First-principles data

When orthorhombic BeCd4SSe4 in Imm2 is calculated with PBEsol, the directional harmonic mean hole mass ⟨1/m_h*⟩⁻¹ is 0.209 m₀, the G_VRH is 18.72 GPa, the Hill Young's modulus E_H is 50.71 GPa, the Voigt-Reuss-Hill Poisson ratio ν_VRH is 0.354 and the longitudinal wave velocity of the polycrystalline aggregate is 3.923 km/s.